Calculated properties

4H-SiC in P63mc, F on C's site next to Si on C's site, 4H polytype, charge 0, spin 1/2, on the quasi-cubic site of C and the quasi-cubic site of C, about C1 symmetry, nucleus: C with 4 Si at 1.86 to 1.91 Å, 4.98 Å from the atom with the most spin; DFT-HSE06; isotropic ¹³C hyperfine coupling a: 31.6 MHz; axial ¹³C hyperfine coupling b (A∥ = a + 2b): 4.76 MHz; net spin on the atom (in its Voronoi cell): 0.044 electrons; net s spin on the atom (in its PAW sphere): 0.005 electrons; net p spin on the atom (in its PAW sphere): 0.026 electrons
cubic diamond (C), complex formed by substitutional beryllium and a monovacancy (Be(C)–V(C)), charge -3, spin 1/2, about Cs symmetry, nucleus: C with 4 C at 1.54 to 1.55 Å, 2.47 Å from the atom with the most spin, mean of 4 alike; r2SCAN on HSE06 geometries (remark: in a test radical the isotropic part was over 25% off the all-electron value); isotropic ¹³C hyperfine coupling a: 19.4 MHz; axial ¹³C hyperfine coupling b (A∥ = a + 2b): 2.62 MHz